DFT results

| crystal | functional | remark | hopping barrier on the upper terrace [eV] | hopping barrier along the step's foot [eV] | barrier for descending the step by a hop, from its upper edge [eV] | Ehrlich-Schwoebel barrier by a hop (descent saddle less terrace saddle) [eV] | barrier for descending the step by exchange, from its upper edge [eV] | Ehrlich-Schwoebel barrier by exchange (descent saddle less terrace saddle) [eV] |
|---|---|---|---|---|---|---|---|---|
| single Pd adatom at a square-microfacet (A-type) step on the Ru(0001) surface | PBEsol | the same calculation in r2SCAN+rVV10 missed its lab check on barriers | 0.195 | 0.604 | 0.714 | 0.468 | 1.039 | 0.793 |
| single In atom adsorbed at the B step edge (triangular microfacet) of Cu(111) | r2SCAN+rVV10 | this method missed its lab check on barriers | 0.036 | 0.245 | 0.307 | 0.281 | 0.211 | 0.186 |